VASP (PBE, full mesh) run on Te–Al pair in 2 µm thick Si doped to 1.2 × 10¹⁵ cm⁻³ finished: first defect level above the valence band maximum = 0.866 eV, depth of the last defect level below the CBM = 0.288 eV, log10(J_dark) = -20.0 A/cm²